Calculated properties

[r²SCAN+rVV10, for the best-conducting or the mean polarisation] ThSe in Fm-3m: lowest plasmon energy for the electric field along the most conductive direction or averaged over directions = 2.71 eV
[r²SCAN, for the best-conducting or the mean polarisation] Co1 Sc1 Si1 in Pnma, no. 62: lowest plasmon energy for the electric field along the most conductive direction or averaged over directions = 17.81 eV
[r²SCAN, for the best-conducting or the mean polarisation] LiPdZn2 in Fm-3m: lowest plasmon energy for the electric field along the most conductive direction or averaged over directions = 12.99 eV
[r²SCAN, for the best-conducting or the mean polarisation] BaPdO2 in P4/mmm: lowest plasmon energy for the electric field along the most conductive direction or averaged over directions = 1.08 eV
[r²SCAN, for the best-conducting or the mean polarisation] As1 Ca1 Ge1 in Cmcm, no. 63: lowest plasmon energy for the electric field along the most conductive direction or averaged over directions = 14.26 eV
[PBEsol, for the best-conducting or the mean polarisation] Cd1 Mg2 Sr1 in Fm-3m, no. 225, wavelength: 633, thickness: 10: lowest plasmon energy for the electric field along the most conductive direction or averaged over directions = 9.69 eV
[r²SCAN+rVV10, for the best-conducting or the mean polarisation] Br2 H1 Lu2 in R-3m, no. 166: lowest plasmon energy for the electric field along the most conductive direction or averaged over directions = 1.08 eV
[r²SCAN, for the best-conducting or the mean polarisation] In1 Pd1 Y2 in Fm-3m, no. 225: lowest plasmon energy for the electric field along the most conductive direction or averaged over directions = 11.91 eV
[PBEsol, for the best-conducting or the mean polarisation] B1 C1 Ca1 in P-6m2, no. 187, wavelength: 633, thickness: 10: lowest plasmon energy for the electric field along the most conductive direction or averaged over directions = 17.50 eV, ħω at interband Im ε = 1 (best-conducting or mean polarization) = 1.31 eV
[PBEsol, for the best-conducting or the mean polarisation] Al6 Li2 Pt3 in P-3m1, no. 164, wavelength: 633, thickness: 10: lowest plasmon energy for the electric field along the most conductive direction or averaged over directions = 2.35 eV
[r²SCAN, for the best-conducting or the mean polarisation] Li2 P1 Pt1 in R3m, no. 160 (remark: above a zero of ε1 at 4.14 eV that is too damped to count): lowest plasmon energy for the electric field along the most conductive direction or averaged over directions = 18.12 eV
[PBEsol, for the best-conducting or the mean polarisation] Th3C2Te in P-3m1, wavelength: 633, thickness: 10 (remark: above a zero of ε1 at 1.06 eV that is too damped to count): lowest plasmon energy for the electric field along the most conductive direction or averaged over directions = 14.77 eV
[r²SCAN+rVV10, for the best-conducting or the mean polarisation] Cs2Hg3PbBi4 in P4mm (remark: above a zero of ε1 at 2.12 eV that is too damped to count): lowest plasmon energy for the electric field along the most conductive direction or averaged over directions = 9.41 eV
[r²SCAN+rVV10, for the best-conducting or the mean polarisation] Au1 Ge2 Sb1 Te4 in Cmmm, no. 65 (remark: above a zero of ε1 at 0.32 eV that is too damped to count): lowest plasmon energy for the electric field along the most conductive direction or averaged over directions = 16.74 eV
[r²SCAN, for the best-conducting or the mean polarisation] Mg5Ga3 in P63/mcm: lowest plasmon energy for the electric field along the most conductive direction or averaged over directions = 12.95 eV
[r²SCAN+rVV10, for the best-conducting or the mean polarisation] Ca3 Cu1 N4 Zr2 in R3m, no. 160: lowest plasmon energy for the electric field along the most conductive direction or averaged over directions = 13.07 eV